Calculated properties

At the GGA-PBEsol level, the (010) surface of BeVMn (Ama2) (3.9 Å film) (remark: doubtful) shows a ⟨d$_{NN}$⟩ of 2.165 angstrom, a height difference between the highest and lowest nuclei in the film of 2.801 angstrom and a smallest interatomic separation of 2.153 angstrom.

At the GGA-PBEsol level, a (001)-oriented Ta$_{2}$NbGe$_{6}$ surface (C222, #21) (film thickness 13.5 Å) shows a ⟨d$_{NN}$⟩ of 2.611 angstrom, a height difference between the highest and lowest nuclei in the film of 11.64 angstrom and a smallest interatomic separation of 2.558 angstrom.

According to GGA-PBE, a (110)-oriented Ti$_{2}$GaAl surface (Pmmm, #47) (film thickness 9.3 Å) has a ⟨d$_{NN}$⟩ of 2.778 angstrom, a height difference between the highest and lowest nuclei in the film of 7.174 angstrom and a smallest interatomic separation of 2.759 angstrom.

According to GGA-PBEsol, a (010)-oriented FeB-type TiSi surface (Pnma, #62) (film thickness 7.3 Å) has a ⟨d$_{NN}$⟩ of 2.435 angstrom, a height difference between the highest and lowest nuclei in the film of 5.630 angstrom and a smallest interatomic separation of 2.349 angstrom.

At the PBE+D3(BJ) level, an atomically thin sheet of Ti$_{4}$S$_{4}$TeSe$_{3}$ (P3m1, #156) (layer count 2) shows a ⟨d$_{NN}$⟩ of 2.464 angstrom, a thickness between the outermost atoms of 9.214 angstrom and an average layer-to-layer distance of 5.926 angstrom.

According to GGA-PBE, a (101)-oriented Cu$_{2}$TlTe$_{2}$ surface (I4/mmm, #139) (film thickness 3.9 Å) has a ⟨d$_{NN}$⟩ of 2.635 angstrom, a height difference between the highest and lowest nuclei in the film of 2.677 angstrom and a smallest interatomic separation of 2.370 angstrom.

According to GGA-PBE, the (111) surface of K2PdCl6 (Fm-3m) (5.7 Å film) has a ⟨d$_{NN}$⟩ of 2.553 angstrom, a height difference between the highest and lowest nuclei in the film of 2.724 angstrom and a smallest interatomic separation of 2.350 angstrom.

According to GGA-PBEsol, a (311) film of Au (about 9 Å thick, with Pt for the outermost Au) has a ⟨d$_{NN}$⟩ of 2.732 angstrom, a thickness between the outermost atoms of 6.871 angstrom and a nearest-neighbour separation between a substitutional atom and the host film of 2.684 angstrom.